First-principles data

Q: What does HSE give for a Cu atom occupying a Si lattice site in Si$_{2}$N$_{2}$O (Cmc2$_{1}$) (charge +1, spin 2, about C1 symmetry, nucleus: Si with 1 O at 1.61 Å and 3 N at 1.71 to 1.74 Å, 3.15 Å from the atom with the most spin, mean of 2 alike) (remark: the isotropic part lacks core polarization)?
A: The ²⁹Si a$_{iso}$ is 7.59 MHz and the anisotropic ²⁹Si hyperfine constant b (A∥ = a + 2b) is -0.25 MHz.

Task: estimate the PBEsol on HSE06 geometries result for Ga on Si's site next to interstitial Fe in diamond cubic Si (Fd-3m) (charge +1, spin 2, about Cs symmetry, nucleus: Si with 4 Si at 2.35 to 2.36 Å, 4.8 Å from the atom with the most spin, mean of 2 alike) (remark: the isotropic part lacks core polarization).
Answer: ²⁹Si a$_{iso}$ -1.76 MHz and anisotropic ²⁹Si hyperfine constant b (A∥ = a + 2b) -1.28 MHz

Task: estimate the r2SCAN on HSE06 geometries result for a P–O defect pair (P$_{\mathrm{Si}}$–O$_{\mathrm{i}}$) in 4H-SiC (4H polytype, charge 0, spin 1/2, on the hexagonal site of Si, about Cs symmetry, nucleus: Si with 4 C at 1.88 to 1.90 Å, 2.71 Å from the atom with the most spin, mean of 2 alike) (remark: this charge is never the stable one; the isotropic part lacks core polarization).
Answer: ²⁹Si a$_{iso}$ -29.7 MHz and anisotropic ²⁹Si hyperfine constant b (A∥ = a + 2b) -0.68 MHz

Q: What does PBEsol on HSE06 geometries give for a Ti–vacancy defect pair (Ti$_{\mathrm{Si}}$–Vac$_{\mathrm{N}}$) in beta-Si$_{3}$N$_{4}$ (charge 0, spin 1/2, on the N site with 3 Si at a mean 1.73 Å, about Cs symmetry, nucleus: Si with 3 N at 1.73 to 1.77 Å, 2.66 Å from the atom with the most spin) (remark: the isotropic part lacks core polarization)?
A: The ²⁹Si a$_{iso}$ is -164 MHz and the anisotropic ²⁹Si hyperfine constant b (A∥ = a + 2b) is -13.4 MHz.

Task: estimate the PBEsol on HSE06 geometries result for Sc on Si's site in α-quartz SiO2 (P3221) (charge 0, spin 1/2, about C1 symmetry, nucleus: Si with 4 O at 1.60 to 1.63 Å, 3.47 Å from the atom with the most spin) (remark: HSE06, which gave the structure, may spread the hole too far; the isotropic part lacks core polarization).
Answer: ²⁹Si a$_{iso}$ 3.45 MHz and anisotropic ²⁹Si hyperfine constant b (A∥ = a + 2b) -0.40 MHz

Task: estimate the PBEsol on HSE06 geometries result for an Al atom occupying a Si lattice site in zircon-type HfSiO$_{4}$ (charge 0, spin 1/2, about Cs symmetry, nucleus: Si with 4 O at 1.62 to 1.64 Å, 3.95 Å from the atom with the most spin) (remark: a lower, rearranged state exists; the isotropic part lacks core polarization).
Answer: ²⁹Si a$_{iso}$ 0.71 MHz and anisotropic ²⁹Si hyperfine constant b (A∥ = a + 2b) -0.13 MHz

Q: What does PBEsol on HSE06 geometries give for C on Si's site next to a vacancy of Si in zinc-blende SiGe (F-43m) (an ordered alloy, charge -1, spin 1/2, about Cs symmetry, nucleus: Si with 4 Ge at 2.40 to 2.45 Å, 4.33 Å from the atom with the most spin, mean of 2 alike) (remark: the ground state is unsure; may be spin-contaminated; the isotropic part lacks core polarization)?
A: The ²⁹Si a$_{iso}$ is -9.76 MHz and the anisotropic ²⁹Si hyperfine constant b (A∥ = a + 2b) is -2.25 MHz.